Computed values

formula & space group & system & experiment & method & remark & surface energy σ [J/m^2] \\
\hline
Ni2CuZn3 & P4/mmm & (110) surface, 3.8 Å film & - & GGA-PBEsol & - & 1.68 \\
Fe$_{2}$Co(010) surface & Fmmm & 4.0 Å thick film & - & AM05 & doubtful: it includes the strain energy of another functional's geometry & 2.97 \\
WGe(001) surface & P2$_{1}$3 & 12.5 Å thick film & - & GGA-PBEsol & doubtful: it includes the strain energy of another functional's geometry & 2.01 \\
TaWMo$_{2}$(110) surface & Fm-3m & 6.7 Å thick film & - & r2SCAN+SOC & doubtful: it includes the strain energy of another functional's geometry & 3.26 \\
rock-salt ZrN & Fm-3m & (001) surface, 6.8 Å film & - & PET-MAD-S 1.6 (machine-learned potential) & - & 1.44 \\
ordered InAs$_{0.4}$Sb$_{0.6}$(11-20) surface & R3m & 6.7 Å thick film & - & GGA-PBEsol & - & 0.47 \\
MnCoP(010) surface & Pnma & 6.9 Å thick film & - & WC & doubtful: it includes the strain energy of another functional's geometry & 2.64 \\
hcp Ag(0001) surface & P6$_{3}$/mmc & 9.6 Å thick film & Ag (Fm-3m): mean surface energy = 1.1 J/m² (solid-vapour, at the melting point) & SCC-DFTB (tight binding) & - & 1.07 \\
VRh$_{2}$Sn(100) surface & I4/mmm & 4.0 Å thick film & - & PET-OMat-S (machine-learned potential) & - & 1.59 \\
ordered Sc$_{0.75}$In$_{0.25}$N(010) surface & C2/m & 6.5 Å thick film & - & optB88-vdW & doubtful: it includes the strain energy of another functional's geometry & 2.50 \\
AgLiS & Cmcm & (100) surface, 4.5 Å film & - & PET-MAD-S 1.6 (machine-learned potential) & - & 0.39 \\
TiNbRu$_{2}$(110) surface & P4/mmm & 6.6 Å thick film & - & DFT-LDA & doubtful: it includes the strain energy of another functional's geometry & 2.89 \\
Cd2Hg2SeTe3 & P3m1 & (11-20) surface, 6.8 Å film & - & PET-OMat-S (machine-learned potential) & - & 0.13 \\
low cristobalite (SiO$_{2}$) & - & (100) face, 4.9 Å thick film & SiO2 (phase not stated): mean surface energy = 0.287 J/m² & DFT-LDA & - & 0.83 \\
ordered Hf$_{0.25}$Zr$_{0.75}$O$_{2}$(010) surface & Immm & 6.9 Å thick film & - & GGA-PBEsol & doubtful: it includes the strain energy of another functional's geometry & 0.84 \\
Heusler Co$_{2}$ZnGe(110) surface & - & 4.0 Å thick film & - & GGA-PBEsol & - & 1.74 \\